Compound	Space group	Theory	Remark	Optical absorption edge at 1 μm⁻¹ (direct transitions only) [eV]	Computed onset energy in excess of the band gap Eg [eV]	Optical absorption edge at 10 μm⁻¹ (direct transitions only) [eV]	α at 589 nm (direct transitions only) [per μm]	Theoretical maximum power conversion efficiency of a 0.5 μm thick solar cell from direct absorption [%]
Li3TlCl6	R3	r2SCAN shifted to the HSE06 gap	-	3.59	0.07	3.75	0.00	0.9
EuMo2O8Tl	#126	r2SCAN shifted to the HSE06 gap	-	2.94	0.19	3.26	0.00	4.8
Cl8In2KRb	#82	r2SCAN+rVV10 shifted to the HSE06 gap	-	5.08	0.03	5.58	0.00	0.0
ErO7P2Rb	#14	r2SCAN shifted to the HSE06 gap	4f levels left out	8.05	1.16	8.61	0.00	0.0
LiO8Se2Tl	#12	r2SCAN shifted to the HSE06 gap	-	4.06	0.89	4.53	0.00	0.9
RbTmSiSe4	P21/m	r2SCAN+rVV10 shifted to the HSE06 gap	4f levels left out	3.32	0.54	3.90	0.00	2.1
C5H3AgBrNO3S	#15	r2SCAN+rVV10 shifted to the HSE06 gap	-	4.02	0.21	5.15	0.00	0.0
AgCoF5	C2/m	r2SCAN+U shifted to the HSE06 gap	-	2.91	0.14	3.45	0.00	5.4
C8H4N8	#4	r2SCAN+rVV10 shifted to the HSE06 gap	-	3.92	0.01	3.94	0.00	0.1
rubidium uranate (Rb2UO4)	#139	r2SCAN shifted to the HSE06 gap+SOC	-	3.84	0.59	4.47	0.00	0.3
Na2MgI2Br2	Cmmm	r2SCAN+rVV10 shifted to the HSE06 gap	-	5.00	0.24	5.72	0.00	0.0
silver tantalate (AgTaO3)	#167	r2SCAN shifted to the HSE06 gap	-	3.52	0.11	4.00	0.00	1.1
chlorine trifluoride (ClF3)	#62	r2SCAN+rVV10 shifted to the HSE06 gap	-	4.90	0.03	5.14	0.00	0.0
BiBr6In	#5	r2SCAN+rVV10 shifted to the HSE06 gap	-	3.81	0.30	3.99	0.00	0.2
ε-vanadyl phosphate	#9	r2SCAN shifted to the HSE06 gap	-	3.43	0.12	3.71	0.00	1.6
PrAl3Br12	P3121	r2SCAN+rVV10 shifted to the HSE06 gap	4f levels left out	4.62	0.00	5.58	0.00	0.0
B4Ba7Se13	#15	r2SCAN+rVV10 shifted to the HSE06 gap	-	3.02	0.15	3.36	0.00	4.3
ClHI2K4	#10	r2SCAN+rVV10 shifted to the HSE06 gap	-	4.91	0.10	5.14	0.00	0.0
calcium borohydride borate (Ca3(BH4)3(BO3))	#36	r2SCAN shifted to the HSE06 gap	-	7.25	0.86	7.86	0.00	0.0
CuF4Na2	#14	r2SCAN shifted to the HSE06 gap	-	5.03	0.07	7.80	0.00	0.0
B11H6NO18	#15	r2SCAN+rVV10 shifted to the HSE06 gap	-	8.27	0.60	8.58	0.00	0.0
IMoNaO6	#4	r2SCAN shifted to the HSE06 gap	-	4.10	0.44	4.77	0.00	0.0
SrCaBiCmO6	#2	r2SCAN shifted to the HSE06 gap	-	2.81	0.24	2.96	0.00	6.4
Ag2CoCl4	I-42m	r2SCAN+U+rVV10 shifted to the HSE06 gap	-	3.76	0.16	4.80	0.00	0.4
Al(OH)2I·2H2O	#15	r2SCAN+rVV10 shifted to the HSE06 gap	-	5.60	0.07	6.30	0.00	0.0
GaMg2N4Nb	#31	r2SCAN shifted to the HSE06 gap	-	4.55	0.39	4.90	0.00	0.0
K6Mo4O21U2	#2	r2SCAN shifted to the HSE06 gap	-	4.19	0.00	4.21	0.00	0.0
BaLaReN4	P21/m	r2SCAN shifted to the HSE06 gap	-	3.38	0.12	3.84	0.00	1.9
Cd2GeI6	R-3m	r2SCAN+rVV10 shifted to the HSE06 gap	-	3.02	0.35	3.29	0.00	3.8
Mg(XeF2)2(AsF6)2	Pbam	r2SCAN+rVV10 shifted to the HSE06 gap	-	5.21	0.05	6.96	0.00	0.0
KNaSe	Pnma	r2SCAN+rVV10 shifted to the HSE06 gap	-	3.17	0.06	4.08	0.00	3.0
NaTbP4O12	P21/c	r2SCAN shifted to the HSE06 gap	4f levels left out	8.26	0.55	8.68	0.00	0.0